Computed values

CoSi on GaSb(001) by r2SCAN with HSE06 band edges (remark: this method failed a lab check: a barrier's change between two contacts on one III–V crystal; this method failed a lab check: a barrier's change between two nitrides or other such compounds on Si or Ge) → Schottky barrier height for electrons 0.317 eV, Schottky barrier height for holes 0.220 eV
I4/mmm Ba4As2O(001) on Fm-3m CaS(100) by r2SCAN+rVV10 with HSE06 band edges → barrier height for holes going from the film to the substrate 1.69 eV, barrier height for electrons going from the substrate to the film -0.574 eV
Li2CN2 (101) (I4/mmm)/Ca2Si (100) (Pnma) stack by r2SCAN+rVV10 with HSE06 band edges → barrier height for holes going from the film to the substrate -2.97 eV, barrier height for electrons going from the substrate to the film 1.27 eV
TiGa3 (001) (I4/mmm)/K2S (111) (Fm-3m) interface by r2SCAN+rVV10 (remark: this method failed a lab check: work of separation) → work of separation W_sep 0.446 J/m2
BaNbO3 (100) (Pm-3m)/SrHg (110) (Pm-3m) interface by r2SCAN+rVV10 → work of separation W_sep 1.65 J/m2, shortest nearest-neighbor distance across the interface 2.60 Å, Φ(film) − Φ(substrate) -0.549 eV
Pnma LaYO3(100) on Fm-3m Ba2MgWO6(110) by r2SCAN+rVV10 with HSE06 band edges → barrier height for holes going from the film to the substrate 0.548 eV, barrier height for electrons going from the substrate to the film 2.62 eV
ScPdSb (110) (F-43m)/GaN (110) (F-43m) stack by r2SCAN+rVV10 with HSE06 band edges → barrier height for holes going from the film to the substrate 2.20 eV, barrier height for electrons going from the substrate to the film -0.400 eV
Ni2Si (001) (Pnma)/Ba3W2O9 (01-12) (R-3c) interface by r2SCAN+rVV10 (remark: this method failed a lab check: work of separation) → work of separation W_sep 0.868 J/m2
TiRu (100) (Pm-3m)/Sr2PdO3 (001) (Immm) interface by r2SCAN+rVV10 (remark: this method failed a lab check: work of separation) → work of separation W_sep 2.55 J/m2
PtGa2 on an AlGaAs2 (001) substrate by r2SCAN with HSE06 band edges (remark: this method failed a lab check: a barrier's change between two contacts on one III–V crystal; this method failed a lab check: a barrier's change between two nitrides or other such compounds on Si or Ge) → Schottky barrier height for electrons 1.08 eV, Schottky barrier height for holes 0.655 eV
(20-21) Nb2CP MAX phase surface by r2SCAN → surface energy σ 2.06 J/m2
ZnTiO3 (0001) (R-3)/Si (111) (Fd-3m) interface by r2SCAN+rVV10 → shortest nearest-neighbor distance across the interface 1.73 Å